Simulation summary

An O atom (neighbours Ga at 1.85 Å (which has 4 O), Ga at 1.85 Å (4 O), In at 2.26 Å (5 O); 2.37 Å from the defect) at an O vacancy (charge +2; the missing O was bonded to 2 Ga and 1 Zn; nearest metals Ga at 2.1 Å, Ga at 2.7 Å, Zn at 2.7 Å, Ga at 3.4 Å and Zn at 3.9 Å) in a-InGaZnO4 (cooling rate 270 K/ps) was studied in DFT-r2SCAN (remark: not checked against measurements; a learned potential made the glass; without the cell's charged background, about 0.2 eV higher per unit of positive charge; with the core hole its sign may differ), where its O 1s BE shift (initial state only) vs. mean O BE of the defect-free film equals 0.70 eV and its initial-state chemical shift of the O 1s XPS binding energy from the same atom's defect-free value equals 0.64 eV.